Computed values

The etch step (*Ge)GeH2Cl + H(g) → *Ge• + GeH3Cl(g) (H• breaking the last Ge-Ge back bond) on mono-H-terminated Ge(111), one H per top-layer Ge (1.25 nm² surface cell) was studied in RPBE//r2SCAN+rVV10 (remark: not checked against measurements), where its adsorption energy E_ads prior to reaction, with negative values for exothermic adsorption equals 0.04 eV, its net reaction energy including product desorption, relative to the separated reactants equals -1.44 eV, its reaction energy from the separated reactants to the adsorbed products, before desorption equals -1.30 eV and its desorption energy (E_des) of the gas-phase product equals -0.14 eV.
Within RPBE//r2SCAN+rVV10, the reaction O-WCl4* + H2O2 → O-WCl3(OOH)* + HCl (co-reactant's ligand exchange; following O-H* + WCl5 → O-WCl4* + HCl; the grafted W is bonded to one O and one OH of the surface) on alpha-cristobalite SiO2 (101) surface, single silanol coverage 4.9 /nm² (1.63 nm² surface cell) (remark: not checked against measurements) is found to have an E_ads of the unreacted molecule (negative = bound) of -0.76 eV, an overall reaction energy, from separated reactants to separated products of -0.40 eV, an energy of reaction from isolated reactants to isolated products, at the best site identified of -0.14 eV, a reaction energy from separated reactants to adsorbed products, before desorption of -0.47 eV and an E_des of the gaseous product of 0.07 eV.